Within rev-vdW-DF2//r2SCAN+rVV10, the reaction O-H* + Hf(NMe2)4 → O-Hf(NMe2)3* + HNMe2 (Hf(NMe2)4 = tetrakis(dimethylamido)hafnium) at a full inhibitor layer of benzotriazole (bound by benzotriazole + OH* → C6H4N3* + H2O; 2.1 per nm²) on amorphous SiO2 with 4.1 OH per nm² (1.45 nm² cell) (remark: not checked against measurements; one patch of a glass that a learned potential made; the slab has a lower form) is found to have a transition-state energy relative to the separated reactants of -0.06 eV, a reaction barrier from the adsorbed state of 0.72 eV, a final-state energy with products adsorbed, relative to reactants at infinite separation of -1.73 eV and a reaction energy from the separated reactants to the separated products of -1.20 eV.